DFT results

formula; case; theory; remark; hafnium 4f7/2 ionisation energy referred to the adsorbate-free surface's vacuum level after calibration against a single measured line [eV]
hydroxylated monoclinic HfO2(-111), with 2.3 terminal OH and 2.3 bridging OH per nm²; "surface Hf atom (bonded to 6 O, and to Cl of the adsorbate; 1.8 Å below the adsorbate-free surface's top heavy atom) beside intact adsorbed AlMe2Cl, coverage 0.76 per nm²"; r2SCAN ΔSCF on r2SCAN+rVV10 geometries; "its lab check passed, but had no case like this; its calibration, in a metal, may not carry over; less sure for a transition metal in a compound"; 21.45
amorphous SiO2 with 4.1 OH per nm²; "Hf atom (in C5H5Hf; bonded to 5 C, and to 3 O of the surface) of the adsorbed product of the step O-H* + (O)2Hf(C5H5)(NMe2)* → (O)3Hf(C5H5)* + HNMe2 (earlier: HfCp(NMe2)3 binds at O-H and loses NMe2 as HNMe2, then the grafted group loses NMe2 as HNMe2 to another O-H), coverage 0.69 per nm²"; r2SCAN ΔSCF on r2SCAN+rVV10 geometries; "its lab check passed, but had no case like this; one small patch, and a learned potential made the glass; the surface is metastable, as it has a lower form; its calibration, in a metal, may not carry over; the product may have lower forms; less sure for a transition metal in a compound"; 22.74